Computed values

Formula & System & Method & Remark & RuAl-on-TaN work of adhesion [J m⁻²] \\
\hline
N-terminated rock-salt TaN(111) / CsCl-type RuAl(110) junction & listed from the bottom up, matched at 12:8 surface cells, strained by up to 2.2%, each crystal's close-packed rows turned from the last one's by 8° & RPBE & the same calculation in r2SCAN missed its lab check; an idealized interface; a layer is distorted or partly rebuilt; counted to the lower form of the bare face & 1.62 \\